With HISS, we obtain for a Si dangling bond (backed by three Si, a centre of the Pb family) near the interface of SiO2 on Si(001) (model 3) (0.9 Å into the Si from interface 1, total charge +1, reaction: Si-F → bare Si + F in a nearby bond) (remark: one path at one site in one model; not checked against measurements) a final-state energy relative to the neutral passivated site and a hole at the Si valence-band maximum of 1.36 eV.